We ran LDA on In3Al3Sb2As4 (P3m1) (at 4 GPa) and found that its calculated band-gap energy is 0.29 eV. We ran rVV10 on TeS2 (R-3m, #166) ((0001) plane strained biaxially by -3%, remaining dimensions unchanged) (remark: without LO-TO splitting) and found that its maximum zone-center phonon frequency (no LO-TO splitting) is 296 cm⁻¹. We ran HSE06 on In3Rh2 (P-3m1, #164) and found that its V/N is 19.1 Å³/atom. We ran PET-MAD-S 1.6 (machine-learned potential) on Sn2GeSi (C2, #5) and found that its V/N is 27.7 Å³/atom. We ran PET-OMAD-S (machine-learned potential) on AuIn3P4 (I-42m, #121) and found that its formation energy per atom is -0.02 eV per atom. We ran r²SCAN+SOC on CuRh2Nb (P4/mmm, #123) and found that its V/N is 14.0 Å³/atom. When GaZn2AgSe4 (I-42m, #121) (uniaxial strain ∥ [110]: +2.4%, transverse dimensions constant) is calculated with MS0, the calculated band-gap energy is 1.00 eV. We ran r2SCAN on PtTa (Pmma, #51) (uniaxial strain ∥ [001]: +2%, transverse dimensions constant) and found that its minimum optical phonon frequency ω_min at the Γ point (imaginary modes negative) is 51.40 cm⁻¹.